r2SCAN+rVV10 predicts that K3InAs2 [Ibam] has an As NQCC (absolute value) of 122 MHz and a highest As NQR frequency of 60.8 MHz.
r2SCAN+rVV10 gives LiBaP [P63/mmc] a ratio of bulk modulus to shear modulus of 1.35, a longitudinal wave velocity of 4.74 km s⁻¹, a shear wave velocity of 2.90 km s⁻¹, a Debye sound velocity vD of 3.20 km s⁻¹, a TD of 324 K and a minimal lattice thermal conductivity (k_min) of 0.68 W m⁻¹ K⁻¹.
HSE06 hybrid DFT gives AgBeCl4 [I-4] a largest unsigned sphere-projected magnetic moment among silver sites of 0.41 Bohr magnetons.
r2SCAN meta-GGA predicts that Mg2PdAl3 [R-3m] has an ε1 at 633 nm of -13 and an absorptive part ε2 of the complex permittivity for 633 nm light of 24.